crystal, symmetry, system, functional, remark, electron effective mass [m0]
monoclinic Sc2AlIn3N6, "Cm, #8", -, DFT-PBEsol, -, 0.19
tetragonal ordered LiBr0.5Cl0.5, "P4/mmm, #123", -, DFT-r2SCAN, -, 0.41
monoclinic ordered In0.4Al0.2Ga0.4As0.8Sb0.2, "Cm, #8", -, DFT-r2SCAN, -, 0.04
orthorhombic Cs2TeSe2, "Cmc21, #36", -, revPBE, -, 0.53
monoclinic ordered In0.5GaAl0.5O3, "Cm, #8", -, DFT-PBEsol, -, 0.26
SnGeBi4Te8, C2/m, -, r2SCAN+rVV10, -, 0.14
cubic Ca4SiBr4, "P-43m, #215", -, DFT (LDA), -, 0.16
LaY3Al4O12, Im-3m, -, DFT-PBEsol, -, 0.47
monoclinic MgSn5O6, "Pm, #6", "freestanding sheet, layer count 1", DFT (LDA), -, 0.93
3R-MoS2, -, "freestanding sheet, 2 layers thick", rev-vdW-DF2, doubtful, 0.48
monoclinic Zr2TiSi3O12, "P2, #3", -, DFT-r2SCAN, -, 2.40
cubic ordered Mg0.5Hg0.5In2S4, "F-43m, #216", -, DFT-r2SCAN, -, 0.12
Ta3NbN4, C2, -, RPBE, doubtful, 0.48
monoclinic MgSn2GeO4, "Pm, #6", "freestanding sheet, layer count 1", r2SCAN+rVV10, -, 1.49
r-BN, R3m, "sheet, 3 layers", DFT (LDA), -, 0.49
monoclinic ordered In0.5Al0.5ScO3, "Cm, #8", -, WC, -, 0.40